When the neutral C vacancy (V_C) in CGe4Sn3 (P3m1, No. 156) (32-atom host supercell) is calculated with r2SCAN, the DOS near EF (about ±0.4 eV) is 0.218 states/eV per atom.

We ran r2SCAN+rVV10 on the (010) face of Ca4PdIn intermetallic (C2/c, No. 15) (film thickness 13.8 Å) (remark: doubtful: it includes the strain energy of another functional's geometry) and found that its surface energy per unit area is 0.62 J/m^2.

When Si at the Sb position (Si_Sb) in cesium tin antimonide Cs2SnSb2 (C2/c, No. 15) (1 in every 12 substituted) is calculated with r2SCAN+rVV10, the total spin moment ms of the cell is 1 μ_B and the largest local magnetic moment (spin contribution) is 0.361 μ_B.

When Y3Cu4Ga4 intermetallic (Immm, No. 71) is calculated with PET-MAD-S 1.6 (machine-learned potential), the θD from the mean sound velocity is 335.4 K.

When the neutral Se vacancy (V_Se) (next to 2 Ba and 4 Ca) in barium calcium selenide Ba3CaSe4 (P4/mmm, No. 123) (relative to the pure elements, supercell of 32 atoms) is calculated with SevenNet-l3i5 (machine-learned potential), the defect formation enthalpy ΔHf is 2.53 eV.

When Ba3Sr3La2In8 intermetallic (I4/mmm, No. 139) is calculated with SevenNet-0 (machine-learned potential), the Voigt–Reuss–Hill shear modulus is 9.07 GPa, the VRH Young's modulus is 24.57 GPa, the frequency of the highest optical mode at Γ in the computed cell is 84.96 1/cm, the isotropic Poisson ratio (VRH) is 0.354, the longitudinal wave velocity of the polycrystalline aggregate is 2.682 km s⁻¹ and the polycrystalline transverse sound velocity is 1.275 km s⁻¹.

When Nb4Cu3 intermetallic (Cmmm, No. 65) is calculated with AM05, the DOS near EF (about ±0.4 eV) is 0.905 states/eV per atom.

We ran r2SCAN+rVV10 on Te at the S position (Te_S) (site 4 of 4) in GaIn3S2Se2 (P3m1, No. 156) (1 in every 12 substituted) and found that its computed widest band gap in the vicinity of the Fermi level is 0.983 eV and its computed HOMO-LUMO energy gap ΔEHL is 0.983 eV.

We ran HISS on the CMgN2 (010) surface (Pnma, No. 62) (film thickness 4.9 Å) and found that its computed band-gap energy is 4.86 eV.

When the (110) face of RhCu4Zn5 intermetallic (P4/mmm, No. 123) (film thickness 4.2 Å) is calculated with r2SCAN+SOC, the workfunction is 4.61 eV.

We ran r2SCAN on Ta3CuAu2Zn6 intermetallic (Cmmm, No. 65) and found that its mean bond length at the Au site for 12-fold coordination is 2.757 Å.

We ran PBEsol on W3Mo3Pt2 intermetallic (P-4m2, No. 115) and found that its lattice parameter a is 3.938 Å, its c lattice constant is 7.846 Å, its D_calc is 16.78 g/cm3, its mean nearest-neighbour distance is 2.778 Å and its mean bond length at the Mo site for 12-fold coordination is 2.780 Å.

When vanadium at the Pt position (next to 6 Se) in PtSeTe (C2/m, No. 12) (1 in every 12 substituted) is calculated with rVV10, the substitution energy E_sub is -0.43 eV.

When Ca substituting for Mg in MgAg2Zn (Fm-3m) (1 in 8) is calculated with r2SCAN, the DOS near EF (about ±0.4 eV) is 0.268 states/eV per atom.

When FO7Ta3 (Cmmm, No. 65) is calculated with HSE06, the ΔEf is -3.01 eV/atom.

We ran PBEsol on the (100) surface of Ba4LaO5 (I4) (4.3 Å film) and found that its surface energy per unit area is 0.59 J/m^2.

We ran PBEsol on Ba3SrAu4Sn4 (C2/m) and found that its DOS near EF (about ±0.4 eV) is 0.776 states/eV per atom.

When NaLiMg4In2Se8 (Pm) is calculated with B3PW91 (remark: doubtful: it includes the strain energy of another functional's geometry), the excess enthalpy over a mechanical mixture of Ama2 NaMg2InSe4 and Ama2 LiMg2InSe4 is 4.142 meV/atom.

When ScTiMn4 intermetallic (F-43m, No. 216) is calculated with SCAN (remark: doubtful), the DOS near EF (about ±0.4 eV) is 0.754 states/eV per atom, the spin polarization around the Fermi energy is 10.02 % and the largest local magnetic moment (spin contribution) is 1.293 μ_B.

When Y substituting for Ba (site 1 of 2) in BaTiO3 (C2221) (1 in 6) is calculated with r2SCAN, the lattice parameter a is 5.734 Å, the lattice constant b is 9.871 Å, the c lattice constant is 13.97 Å and the relative change in volume per atom is -1.093 %.

We ran HSE06+D3 on a two-dimensional (2D) nanosheet of HgSe2Te (C2/m, No. 12) (thickness of 2 layers) and found that its mean nearest-neighbour distance is 2.565 Å, its thickness t measured between outermost atomic centres is 6.560 Å and its average layer spacing d_avg is 3.895 Å.

We ran PBEsol on neutral interstitial O (O_i) in LaRu intermetallic (P63/mmc, No. 194) (32-atom host supercell) (remark: doubtful) and found that its DOS near EF (about ±0.4 eV) is 0.583 states/eV per atom.

When the rubidium indium bismuth bromide Rb2InBiBr6 (R3, No. 146) is calculated with r2SCAN, the conduction-band effective mass is 0.43 m0.

We ran LDA on ClNiO3Sr2 (P4/nmm, No. 129) (remark: doubtful: it includes the strain energy of another functional's geometry) and found that its ΔEf is -2.47 eV/atom.